DFT results

YScPd in P31m, Zn dopant on a Sc site, 1/9 substitution; DFT (r2SCAN); substitutional energy -0.29 eV
Hf3ZrN2 in P-3m1, W substituting for Zr, 1 in 6; DFT (r2SCAN); substitutional energy 1.71 eV
MoMnNi14 in P4/mmm, Fe dopant on a Ni site (site 1 of 5), 1/28 substitution; BEEF-vdW (remark: doubtful: it includes the strain energy of another functional's geometry); substitutional energy -0.42 eV
Ba2Zn6Sn3 in P31m, La dopant on a Ba site, 1/6 substitution; DFT (PBEsol); substitutional energy -0.37 eV
tetragonal WO3 in P4/ncc, Zn substituting for W, 1 in 8; BLYP (remark: doubtful: it includes the strain energy of another functional's geometry); substitutional energy 11.28 eV
MgRh2PtB in P4/mmm, C dopant on a B site, 1/8 substitution; DFT (PBEsol); substitutional energy 0.91 eV
NbSi2C3 in Cm, N dopant on a C site (next to 2 Nb and 2 Si), 1/15 substitution; TM; substitutional energy -1.89 eV
Zr2CuP in Amm2, Pd dopant on a Cu site, 1/7 substitution; DFT (PBEsol) (remark: doubtful: it relaxed to a cell whose proportions differ from the given one's by over 8%); substitutional energy -0.37 eV
PtSi4P4 in P1, B substituting for Si (site 4 of 4), 1 in 16; DFT (PBEsol); substitutional energy 0.49 eV
ordered In0.5Ga0.5N in Cm, Ge dopant on an In site (site 2 of 4), 1/8 substitution; r2SCAN+D3(BJ); substitutional energy 0.68 eV
Ga2AlSb3 in P31m, Te dopant on a Sb site (next to 4 Ga), 1/18 substitution; hybrid DFT (HSE06) (remark: doubtful: it includes the strain energy of another functional's geometry); substitutional energy 0.62 eV
orthorhombic SiS2, C dopant on a S site, 1/24 substitution; r2SCAN+D3(BJ); substitutional energy 5.00 eV
Co2AlSi2 in P-3m1, Li dopant on an Al site, 1/6 substitution; DFT (PBEsol); substitutional energy 1.04 eV
diamond (C), substitutional Cl impurity, 1/54 substitution; PET-OMat-S+D3(BJ) (machine-learned potential); substitutional energy 9.38 eV
Co9AgCu2 in C2/m, Au dopant on a Cu site, 1/8 substitution; PET-OMat-S (machine-learned potential); substitutional energy 0.18 eV
VMoO5 in P4/n, Br dopant on an O site (2-fold site), 1/20 substitution; DFT (r2SCAN) (remark: doubtful: it includes the strain energy of another functional's geometry); substitutional energy 2.84 eV
Cd6S5Se in P1, Cl dopant on a S site (site 2 of 3), 1/15 substitution; hybrid DFT (HSE06) (remark: doubtful: it includes the strain energy of another functional's geometry); substitutional energy 0.75 eV
Mg3Cd4S6Se in Cm, Cl dopant on a S site (site 2 of 6), 1/12 substitution; r2SCAN+D3(BJ) (remark: doubtful: it includes the strain energy of another functional's geometry); substitutional energy 1.29 eV
Zr3Pd2Zn7 in C2/m, Y dopant on a Zr site (15-fold site), 1/9 substitution; DFT (r2SCAN); substitutional energy -0.05 eV
MgNi2P2 in I4/mmm, Mn dopant on a Ni site, 1/10 substitution; SevenNet-0 (machine-learned potential); substitutional energy -0.08 eV
InTe-I, Lu dopant on an In site (10-fold site), 1/16 substitution; r2SCAN+SOC (remark: doubtful: the cell's symmetry or starting geometry may have kept it from a lower structure); substitutional energy -0.86 eV
CsCl-type FeSi, Mo dopant on a Fe site, 1/16 substitution; SevenNet-0 (machine-learned potential); substitutional energy 0.62 eV
La6AuAg in C2/m, Li dopant on an Ag site, 1/4 substitution; DFT (r2SCAN); substitutional energy 0.42 eV
infinite-layer CaCuO2, In dopant on a Ca site, 1/8 substitution; TM (remark: doubtful: it includes the strain energy of another functional's geometry); substitutional energy 3.24 eV